formula	space group	method	remark	computed band gap [eV]
magnesium iron boride MgFe2B2	No. 139	HSE06	not the ground state	0.00